Calculated properties

Calculations on the (001) surface of Ga4In2Ir5 (space group I4/mmm) with DFT-r2SCAN yield a work function of 4.82 eV.